DFT results

Within HSE, interstitial O in β-silicon nitride (P6_3/m, #176) (μ_tot(q = 0) = 0 μB, μ_tot(q = -1) = 1 μB) (remark: a lower electronic state was found; one charge is never the lowest (negative U); from an extrapolated curve; such values missed their lab check) is found to have a relaxation energy in charge state -1, from the equilibrium geometry of charge state 0 of 3.94 eV and a Huang-Rhys parameter for charge state -1, from the relaxed geometry of charge state 0 of 69.
Os on Zr's site in monoclinic ZrO2 (P21/c) (net spin 0 μB at charge -2 and 1 μB at charge -3, in a metastable form at charge -2) was studied in HISS (remark: a lower electronic state was found; one charge is never the lowest (negative U); such values missed their lab check), where its relaxation energy in charge state -2, from the equilibrium geometry of charge state -3 equals 2.17 eV.
A Si vacancy in Si2N2O (disilicon dinitride oxide) (Cmc2_1, #36) (M_tot = 0 μ_B at q = 0, M_tot = 1 μ_B at q = -1, metastable state at q = -1) was studied in DD-r²SCAN (remark: one charge is never the lowest (negative U); such values missed their lab check), where its relaxation energy in charge state 0, from the equilibrium geometry of charge state -1 equals 1.25 eV, its Huang-Rhys parameter for charge state 0, from the relaxed geometry of charge state -1 equals 15, its effective phonon energy ħΩ in charge state 0, along the 0/-1 configuration coordinate equals 76 meV, its relaxation energy in charge state -1, from the equilibrium geometry of charge state 0 equals 1.26 eV, its Huang-Rhys parameter for charge state -1, from the relaxed geometry of charge state 0 equals 16 and its effective phonon energy ħΩ in charge state -1, along the 0/-1 configuration coordinate equals 73 meV.
A S atom occupying an O lattice site in baddeleyite-type hafnia (O sublattice position coordinated by 3 Hf atoms, mean separation 2.08 Å, total spin magnetization 1 μB (charge state +3), 0 μB (charge state +2)) was studied in r²SCAN (remark: it has rearranged away from the named sites; one charge is never the lowest (negative U); from an extrapolated curve; such values missed their lab check), where its relaxation energy in charge state +3, from the equilibrium geometry of charge state +2 equals 0.95 eV and its Huang-Rhys parameter for charge state +3, from the relaxed geometry of charge state +2 equals 21.
Interstitial C in beta-gallium(III) oxide (μ_tot(q = -1) = 1 μB, μ_tot(q = -2) = 0 μB) was studied in r²SCAN (remark: such values missed their lab check), where its relaxation energy in charge state -1, from the equilibrium geometry of charge state -2 equals 1.07 eV, its Huang-Rhys parameter for charge state -1, from the relaxed geometry of charge state -2 equals 22, its effective phonon energy ħΩ in charge state -1, along the -1/-2 configuration coordinate equals 42 meV, its relaxation energy in charge state -2, from the equilibrium geometry of charge state -1 equals 1.11 eV, its Huang-Rhys parameter for charge state -2, from the relaxed geometry of charge state -1 equals 21 and its effective phonon energy ħΩ in charge state -2, along the -1/-2 configuration coordinate equals 46 meV.
Within r²SCAN, Se on O's site in alpha-quartz SiO2 (P3221) (net spin 1 μB at charge -1 and 0 μB at charge -2, in a metastable form at charge -2) (remark: one charge is never the lowest (negative U); it has rearranged away from the named sites; one charge would lose its carrier to a band; such values missed their lab check) is found to have a relaxation energy in charge state -1, from the equilibrium geometry of charge state -2 of 3.24 eV.
Within HISS, a S atom occupying an O lattice site in sapphire (aluminum oxide) (μ_tot(q = +1) = 1 μB, μ_tot(q = 0) = 0 μB) (remark: one charge is never the lowest (negative U); such values missed their lab check) is found to have a relaxation energy in charge state +1, from the equilibrium geometry of charge state 0 of 1.25 eV, a Huang-Rhys parameter for charge state +1, from the relaxed geometry of charge state 0 of 18, an effective phonon energy ħΩ in charge state +1, along the +1/0 configuration coordinate of 62 meV, a relaxation energy in charge state 0, from the equilibrium geometry of charge state +1 of 1.35 eV, a Huang-Rhys parameter for charge state 0, from the relaxed geometry of charge state +1 of 18 and an effective phonon energy ħΩ in charge state 0, along the +1/0 configuration coordinate of 67 meV.
A N-on-Al antisite in wurtzite aluminum nitride (μ_tot(q = +2) = 0 μB, μ_tot(q = +1) = 1 μB) was studied in HSE (remark: a lower electronic state was found; such values missed their lab check), where its relaxation energy in charge state +2, from the equilibrium geometry of charge state +1 equals 1.08 eV, its Huang-Rhys parameter for charge state +2, from the relaxed geometry of charge state +1 equals 16, its effective phonon energy ħΩ in charge state +2, along the +2/+1 configuration coordinate equals 62 meV, its relaxation energy in charge state +1, from the equilibrium geometry of charge state +2 equals 2.56 eV, its Huang-Rhys parameter for charge state +1, from the relaxed geometry of charge state +2 equals 66 and its effective phonon energy ħΩ in charge state +1, along the +2/+1 configuration coordinate equals 37 meV.
A Zn–H defect pair (Zn(Ga)–H(i)) in InGaZnO4 (IGZO) (P2/m, #10) (no cation disorder, net spin moment per supercell 1 μB in charge state +1 and 0 μB in charge state 0) was studied in HSE (remark: from an extrapolated curve; such values missed their lab check), where its relaxation energy in charge state +1, from the equilibrium geometry of charge state 0 equals 0.69 eV and its Huang-Rhys parameter for charge state +1, from the relaxed geometry of charge state 0 equals 23.
An O atom occupying a C lattice site in 4H-silicon carbide (at the h site of C, total magnetic moment 0 μ_B for q = +2 and 1 μ_B for q = +1) was studied in HSE (remark: such values missed their lab check), where its relaxation energy in charge state +2, from the equilibrium geometry of charge state +1 equals 0.69 eV, its Huang-Rhys parameter for charge state +2, from the relaxed geometry of charge state +1 equals 17, its effective phonon energy ħΩ in charge state +2, along the +2/+1 configuration coordinate equals 38 meV, its relaxation energy in charge state +1, from the equilibrium geometry of charge state +2 equals 0.40 eV, its Huang-Rhys parameter for charge state +1, from the relaxed geometry of charge state +2 equals 8.7 and its effective phonon energy ħΩ in charge state +1, along the +2/+1 configuration coordinate equals 40 meV.
A Mn atom occupying a La lattice site in hexagonal lanthana (P-3m1, #164) (M_tot = 3 μ_B at q = +1, M_tot = 4 μ_B at q = 0, metastable state at q = +1) was studied in HSE (remark: one charge is never the lowest (negative U); may be a broken-symmetry spin state; from an extrapolated curve; such values missed their lab check), where its relaxation energy in charge state +1, from the equilibrium geometry of charge state 0 equals 0.94 eV and its Huang-Rhys parameter for charge state +1, from the relaxed geometry of charge state 0 equals 35.
Within r²SCAN+rVV10 with HSE06 band edges, Si on Se's site in 2H-MoSe2 (P63/mmc) (remark: unreliable, as a larger cell changes the relaxation energy greatly) is found to have a reorganization energy for electron capture by the q = 0 defect of 0.19 eV and an average vibrational quantum for electron capture by a centre of charge 0 of 32 meV.
Within DD-r²SCAN, Sn on Si's site next to interstitial Si in diamond cubic Si (Fd-3m) (net spin 0 μB at charge +2 and 1 μB at charge +1) (remark: one charge is never the lowest (negative U); such values missed their lab check) is found to have a relaxation energy in charge state +2, from the equilibrium geometry of charge state +1 of 0.33 eV, a Huang-Rhys parameter for charge state +2, from the relaxed geometry of charge state +1 of 16, an effective phonon energy ħΩ in charge state +2, along the +2/+1 configuration coordinate of 20 meV, a relaxation energy in charge state +1, from the equilibrium geometry of charge state +2 of 0.16 eV, a Huang-Rhys parameter for charge state +1, from the relaxed geometry of charge state +2 of 8.5 and an effective phonon energy ħΩ in charge state +1, along the +2/+1 configuration coordinate of 19 meV.
Within DD-r²SCAN, a vacancy–H defect pair (V(O)–H(i)) in bixbyite indium(III) oxide (Ia-3, #206) (M_tot = 1 μ_B at q = +2, M_tot = 0 μ_B at q = +1, metastable state at q = +1) (remark: one charge is never the lowest (negative U); the pair isn't bound at some charges; from an extrapolated curve; such values missed their lab check) is found to have a relaxation energy in charge state +1, from the equilibrium geometry of charge state +2 of 0.43 eV and a Huang-Rhys parameter for charge state +1, from the relaxed geometry of charge state +2 of 16.
A Si atom occupying a N lattice site in wurtzite gallium nitride (μ_tot(q = 0) = 1 μB, μ_tot(q = -1) = 0 μB) was studied in r²SCAN (remark: such values missed their lab check), where its relaxation energy in charge state 0, from the equilibrium geometry of charge state -1 equals 0.44 eV, its Huang-Rhys parameter for charge state 0, from the relaxed geometry of charge state -1 equals 11, its effective phonon energy ħΩ in charge state 0, along the 0/-1 configuration coordinate equals 33 meV, its relaxation energy in charge state -1, from the equilibrium geometry of charge state 0 equals 0.47 eV, its Huang-Rhys parameter for charge state -1, from the relaxed geometry of charge state 0 equals 11 and its effective phonon energy ħΩ in charge state -1, along the 0/-1 configuration coordinate equals 34 meV.
A Pd atom occupying a Zn lattice site in zincite (zinc oxide) (μ_tot(q = +2) = 2 μB, μ_tot(q = +1) = 3 μB) was studied in r²SCAN (remark: a lower electronic state was found; one charge would lose its carrier to a band; from an extrapolated curve; such values missed their lab check), where its relaxation energy in charge state +2, from the equilibrium geometry of charge state +1 equals 1.29 eV.